compound & symmetry & case & method & remark & result \\
\hline
amorphous Si₃N₄ with 4.3×10¹⁴ cm⁻² NH₂ and 4.3×10¹⁴ cm⁻² NH & - & reaction Ru(chd)(CO)3 → RuC9H8O3(NH2)* (in which the surface's Si-N bond parts, with what it took from the surface in brackets; Ru(chd)(CO)3 = tricarbonyl(1,3-cyclohexadiene)ruthenium) at a full inhibitor layer of butanal (bound by butanal → C4H8O*; 0.9 per nm²), in-plane cell area 1.16 nm², pressure of the gas 10 Pa & transition-state theory on HSE06-D3(BJ)//r2SCAN+rVV10 & not checked against measurements; its edge-sharing tetrahedra may be unusually reactive; one patch of a glass that a learned potential made; the product can fall back, so it assumes a further step that takes 1 s; the slab has a lower form; with estimated vibrations & log10 of the net rate per site in s⁻¹ at 150 °C, ignoring competing reactions -16.3; log10 of the net rate per site in s⁻¹ at 250 °C, ignoring competing reactions -16.3; log10 of the net rate per site in s⁻¹ at 350 °C, ignoring competing reactions -16.2 \\
single F-for-O substitution in an amorphous oxide with cation composition In:Ga:Zn = 2:1:2 & - & at an O site with original Zn–O bonds of 2.03 and 2.08 Å and In–O bonds of 2.11 and 2.25 Å, EF at the CBM, referenced to ½F₂ and ½O₂ & HISS & a learned potential made the glass; not checked against measurements; one site in one model; includes a lasting rearrangement of the glass & defect formation energy E^f[X^q] for q = +1 -1.07 eV \\
m-ZrO₂ (111) slab in vacuum (P21/c, 5 cation layers) & - & NH₃ adsorbed on both faces, 1 per 49 Å² on each & r2SCAN+rVV10 & not checked against measurements & surface energy γ (mean of both faces, relative to the crystal and free NH3 at 0 K) 1.06 J m⁻²; energy with respect to the bulk monoclinic (P21/c) phase and isolated NH₃ at 0 K 328.4 meV per cation; E_ads per NH₃ on the clean slab (negative if exothermic) -1.539 eV \\
Ge in place of one Si atom in the top plane of the Ru/Si-terminated CsCl-type RuSi(110) surface & - & - & rev-vdW-DF2 & - & vertical position of Ge above the clean surface's outermost atoms 0.39 Å; off-center displacement of Ge 0.39 Å; d_min(Ge–Ru) 2.61 Å; d_min(Ge–Si) 2.94 Å; AIM atomic charge q_Ge 0.20 e; maximum atomic displacement d_max in the host 0.05 Å \\
diamond cubic elemental silicon & #227 & In–O complex (In_Si–Oᵢ), charge +1, Cs symmetry, local vibrational mode: the highest of 2, an asymmetric Si-O-Si stretch & r2SCAN & the structure may be metastable in r2SCAN & vibrational frequency in the harmonic approximation 970 cm⁻¹; vibrational wavenumber in the harmonic approximation using a cell with 64 sites and a single k point 961 cm⁻¹; ω_harm (¹⁶O→¹⁸O at defect O) 928 cm⁻¹; harmonic frequency with one ²⁸Si atom 1.63 Å from the defect's O replaced by ³⁰Si 965 cm⁻¹ \\
Ru(0001) (clean surface) & - & H2 adsorbed, 1.01 nm² supercell & transition-state theory on optB88-vdW//r2SCAN+rVV10 & not checked against measurements; the adsorbed molecule has a nearly broken bond & Arrhenius Ea for molecular desorption at 250 °C 0.38 eV; log10(k_des/s⁻¹) for molecular desorption at 150 °C 10.1; log10(k_des/s⁻¹) for molecular desorption at 250 °C 11.0; log10(k_des/s⁻¹) for molecular desorption at 350 °C 11.6; log10(k_des/s⁻¹) for molecular desorption at 450 °C 12.0 \\
an isolated pair of neutral S and Pd atoms & - & lowest electronic state found, spin-unrestricted & scalar-relativistic r2SCAN & - & expectation value of S² at a separation of 1.2 Å 2.01; expectation value of S² at a separation of 1.3 Å 2.01; expectation value of S² at a separation of 1.4 Å 2.01; expectation value of S² at a separation of 1.5 Å 2.01; expectation value of S² at a separation of 1.6 Å 2.01; expectation value of S² at a separation of 1.8 Å 2.01 \\
bare Co(0001) slab & - & surface Co atom (bonded to 9 Co, and to C and S of the adsorbate; 0.3 Å above the adsorbate-free surface's top heavy atom) beside reacted thiophene (rearranged), adsorption density 1.19 nm⁻² & r2SCAN ΔSCF on r2SCAN+rVV10 geometries & its lab check passed, but had no case like this; its calibration, in a metal, may not carry over; other products may be lower; about the mean of a spin-split line & Co 2p3/2 binding energy (referenced to the Fermi level, calibrated to one measured line) 778.38 eV \\
H–Ge(100)(2×1) with one Ge–H bond per dimer atom & - & band of the rock of CH2 bonded to C and N (mixed with the rock of CH3 bonded to C; the lower in wavenumber of 2 such; 2 modes per cell) at the reacting site after the step Ge-H* + Hf(NEtMe)4 → Ge-Hf(NEtMe)3* + HNEtMe, cell area 1.3 nm² & PBEsol & the product may have lower forms & mean harmonic wavenumber weighted by IR intensity 767 cm⁻¹ \\
regular In-O bond near the interface of a-Al₂O₃ deposited on bixbyite In₂O₃(001) & - & 0.6 Å into the bixbyite In2O3 from interface 2, total charge 0, reaction: In-O + H2O → In-OH + H-O & HSE06 & one path at one site in one model; the reactants have a lower arrangement; not checked against measurements & formation energy of the initial state from the neutral site and gas-phase H₂O 0.69 eV \\
boron nitride & #216 & Si-for-B substitution (SiB), 1E20 defects/cc, defect charge +1, free-carrier scattering off & r2SCAN + T-matrix and Boltzmann transport & this method missed its lab check on dopants that give free carriers & average phonon-defect relaxation rate 1/τ at 3 THz, mass mismatch only 0.045 ns⁻¹; average phonon-defect relaxation rate 1/τ at 4 THz, mass mismatch only 0.15 ns⁻¹; average phonon-defect relaxation rate 1/τ at 6 THz, mass mismatch only 0.99 ns⁻¹; average phonon-defect relaxation rate 1/τ at 8 THz, mass mismatch only 4.5 ns⁻¹; average phonon-defect relaxation rate 1/τ at 12 THz, mass mismatch only 71 ns⁻¹; average phonon-defect relaxation rate 1/τ at 16 THz, mass mismatch only 82 ns⁻¹ \\
cobalt monosilicide & #198 & substrate-free layer, 0.44 nm thick, parallel to the (100) plane, 8 atomic layers, both surfaces Co/Si-terminated and cleaved 1.32 Å above the next Co/Si layer & r2SCAN & magnetic here, unlike the bulk, perhaps spuriously & separation of atomic planes 1 and 2 from the top after relaxation 0.154 Å; separation of atomic planes 2 and 3 from the top after relaxation 1.036 Å; interplanar spacing after geometry optimisation (planes 3 and 4 from the top, negative owing to their interchange) -0.040 Å \\
pristine surface of amorphous InGaZnO₄ & - & surface Zn atom (bonded to 3 O, and to Cl of the adsorbate; 1.7 Å below the adsorbate-free surface's top heavy atom) beside reacted Si2Cl6 (split into Cl5Si2 (on O and Zn) and Cl (on Ga)), adsorption density 0.86 nm⁻² & r2SCAN ΔSCF on r2SCAN+rVV10 geometries & its lab check passed, but had no case like this; one small patch, and a learned potential made the glass; other products may be lower & Zn 2p3/2 BE shift from the substrate signal 0.51 eV; Zn 2p3/2 CLS in the initial-state approximation, relative to the substrate peak 0.47 eV; Zn 2p3/2 XPS shift due to final-state effects, measured from the substrate's own peak 0.04 eV \\
amorphous Al2O3 with 7.2 F per nm² & - & reaction AlCl2* + F* + HCl(g) → AlCl3* + HF(g) at a top Al atom (originally bonded to 2 O and 2 F), 1.11 nm² cell & HSE06-D3(BJ)//r2SCAN+rVV10 & not checked against measurements; a state may be metastable; one patch of a glass that a learned potential made; the surface is metastable, as it has a lower form & reaction energy ΔE for taking up the ligand 1.11 eV \\
the gas-phase dissociative electron attachment e⁻ + Ti(NH2)3(NMe2) → Ti(NH2)3 + NMe2⁻ & - & - & B2GP-PLYP-D3(BJ)//ωB97X-D3(BJ) & not checked against measurements & thermochemical threshold at 0 K 2.92 eV \\
amorphous In-Ga-Zn oxide (In:Ga:Zn = 10:1:1) & - & In atom (bonded to 5 O and 1 H; to 6 O without the defect; 2.31 Å from the defect) at an O vacancy holding one H (charge +1; as H on metal; the missing O was bonded to 4 In; nearest metals In at 2.2 Å, In at 2.2 Å, In at 2.3 Å, In at 2.3 Å and In at 3.4 Å) & LAK on r2SCAN geometries & such values missed their lab check, which had only other elements; a learned potential made the glass & C_Q(¹¹⁵In) 150 MHz \\
gas-phase dissociative electron attachment e⁻ + BMe2(SMe) → BMe2 + SMe⁻ & - & - & CCSD(T)//ωB97X-D3(BJ) & not checked against measurements & thermochemical threshold at 0 K 2.77 eV \\
initially clean amorphous HfO₂ with 0.8 O atoms per nm² replaced by S & - & 1.20 nm² surface cell & r2SCAN+rVV10 & one patch of a glass that a learned potential made & ⟨q_Bader⟩ before modification, surface Hf sites taking up 1 added S 2.66 e; final-state mean Bader charge of surface hafnium bonded to 1 added S 2.60 e; average backbond length to O before the modification for surface Hf bound to 1 of the added S (intact backbonds only) 2.123 Å; mean interatomic distance along intact Hf–O back bonds in the modified surface, for surface Hf binding 1 added S 2.141 Å \\
the aqueous cleavage of the Si-Ge bond of Si(OSiH3)2(GeH3)-GeH3 (a cluster model of SiGe under its native oxide) by HF & - & 3 further explicit waters, etchant at 1 mol/L, associative path & ωB97M-V/SMD//B3LYP-D4 & this method missed its lab check; ωB97M-V's barriers for Ge and SiGe are far above those from measured etch rates & ΔG‡ at 25 °C (maximum rise in G from the reactants or any prior minimum) 65.1 kJ/mol; common logarithm of the transition-state theory (TST) rate per bond per second in 1 molar etchant at 25 °C 1.4; per-bond log_10(k_TST/L mol⁻¹ s⁻¹) at 25 °C in the dilute limit 1.4 \\
conversion of Ta(NH)I* + H* to Ta(NH)* + HI* on the N termination of ε-TaN(10-11) & - & - & rev-vdW-DF2 & this method puts whole depositions too far uphill & reaction energy for separately adsorbed reactants and products 2.56 eV \\
alpha-quartz SiO2 & P3221 & Ge on Si's site next to interstitial H, charge 0, spin 1/2, about C1 symmetry, nucleus: Ge with 3 O at 1.74 to 1.80 Å, part of the defect and with the most spin & DD-PBE0 on HSE06 geometries & this charge is never the stable one & nuclear quadrupole coupling constant CQ of ⁷³Ge -17.1 MHz; spin density integrated over the atom's Voronoi cell 0.557 electrons \\
w-Al₀.₆₇Sc₀.₃₃N:Y with Y at 8.33% of cation sites & - & (0001) layer biaxially strained by +2%, one quasi-random Al₂₈Sc₁₆Y₄N₄₈ structure, one polar domain & r2SCAN & not checked against measurements & C11 264 GPa; C12 135 GPa; C13 127 GPa; C33 158 GPa; C44 110 GPa \\
oxygen vacancy in amorphous In–Ga–Zn–O (In:Ga:Zn = 1:4:1) & - & structure 8, 174 atoms per cell, EF = EC, μ = ½E(O₂) & r2SCAN & a learned potential made the glass; not checked against measurements & E_f + Em (lowest formation energy, long-range migration barrier), q = +2 3.90 eV \\
the aqueous cleavage of the Ge-O bond of GeH2(SiH3)-OH (a cluster model of SiGe) by HCl & - & 3 further explicit waters, etchant at 1 mol/L, its parts already together, associative path & PBE0-D3(BJ)/SMD//B3LYP-D4 & this method missed its lab check & ΔG‡ at 25 °C (maximum rise in G from the reactants or any prior minimum) 24.1 kJ/mol; per-bond log10 TST rate (rate in s⁻¹) for 1 M preassociated etchant at T = 25 °C 8.6 \\
isolated slab with 8 metal-atom layers built from bulk ferroelectric Pca21 Hf₀.₅Zr₀.₅O₂ in the (101) orientation & - & P ∥ c, alternating Hf/Zr planes, 2 × (OH⁻ on the P+ face, H⁺ on the P− face) adsorbed per 37 Å² & r2SCAN+rVV10 & not checked against measurements; it may have no barrier to the lower form; only metastable & mean metal–ligand bond distance ⟨d⟩ in metal layer 7 numbered from the positive polar face 2.119 Å; mean metal–ligand bond distance ⟨d⟩ in metal layer 8 numbered from the positive polar face 2.061 Å \\
SiO2 on Si0.75Ge0.25(110) strained to Si & - & Si atom (bonded to 3 O at 1.62 to 1.63 Å and 1 Si at 2.55 Å; 1.3 Å from the defect's centre; 5.3 Å into the amorphous SiO2 from the interface) at an O vacancy (charge 0; 5.5 Å into the amorphous SiO2 from the interface) in a stack & HSE06 ΔSCF & atoms' shifts narrowly missed their lab check; one small model of the interface; the frozen core made Si's shifts 12% too large in test molecules & Si 2p BE shift vs. the same atom without the defect -0.56 eV \\
fluorinated bixbyite In₂O₃(111), F areal density 3.4 × 10¹⁴ cm⁻² & - & reaction In(Me2amd)3* → In vacancy + In(Me2amd)3(g) (Me2amd = N,N'-dimethylacetamidinate) at a top In atom (originally bonded to 3 O and 3 F), 1.78 nm² surface cell & r2SCAN+rVV10 & not checked against measurements; a state may be metastable & ΔE_des of the etch product 3.57 eV \\
tungsten monocarbide & #187 & suspended 0.83 nm diameter [10-10]-oriented nanowire, 26 atoms per unit cell, composition W₁₃C₁₃, T = 300 K, transport along the wire axis & PBEsol on rescaled r2SCAN geometries & not checked against measurements; the k-mesh may miscount a channel & Sharvin conductance at a Fermi-level offset of -0.2 eV 2.05 G₀; Sharvin conductance at a Fermi-level offset of -0.1 eV 3.11 G₀; Sharvin conductance at a Fermi-level offset of +0.1 eV 1.99 G₀; Sharvin conductance at a Fermi-level offset of +0.2 eV 2.58 G₀ \\
bare Si-Co-Si-terminated CoSi₂(111) surface & - & inhibitor layer of (dimethylamino)trimethylsilane (bound by SiMe3(NMe2) → SiC5H14N* + H*), 1.10 nm² supercell & rev-vdW-DF2//r2SCAN+rVV10 & r2SCAN+rVV10 missed its lab check on layers' densities and losses & incremental reaction energy per molecule from 0 to 0.9 molecules per nm² -0.90 eV; incremental reaction energy per molecule from 0.9 to 1.8 molecules per nm² -0.73 eV; incremental reaction energy per molecule from 1.8 to 2.7 molecules per nm² -0.42 eV; incremental reaction energy per molecule from 2.7 to 3.6 molecules per nm² 0.92 eV \\
gas-phase dissociative ionization e⁻ + PhPO3H2 → Ph + PO(OH)2⁺ + 2 e⁻ & - & parent molecule: phenylphosphonic acid & PBE0-D3(BJ)//ωB97X-D3(BJ) & not checked against measurements & thermochemical threshold at 0 K 12.38 eV \\
SrCu₂Ga & #166 & - & RPBE & not checked against measurements & total Fermi surface area, summed over both spins 25.5 Å⁻²; Fermi velocity averaged over the Fermi surface 8.03 ×10⁵ m/s; density of states at the Fermi level 0.540 states/(eV atom) \\
LiZnGe & #187 & r2SCAN lattice parameters and atomic positions & PBEsol + Boltzmann transport with a constant mean free path & not checked against measurements & orbital magnetoresistance with the field perpendicular to the current (three-axis average, field × mean free path = 100 T nm) 1.5 %; orbital magnetoresistance with the field perpendicular to the current (three-axis average, field × mean free path = 1000 T nm) 42 %; orbital contribution to the longitudinal magnetoresistance at Bλ = 100 T nm, averaged over x, y and z 0.29 %; orbital contribution to the longitudinal magnetoresistance at Bλ = 1000 T nm, averaged over x, y and z 7.5 % \\